rhombohedral Sc2MgO4 [R3m] was studied in PBEsol (remark: without LO-TO splitting), where its highest phonon wavenumber at q = 0 (without LO–TO splitting) equals 649 1/cm.
Within r2SCAN, orthorhombic Hf2WN3 [Immm] (constrained to the Hf2CrN3 lattice) (remark: without LO-TO splitting) is found to have a highest phonon wavenumber at q = 0 (without LO–TO splitting) of 562 1/cm.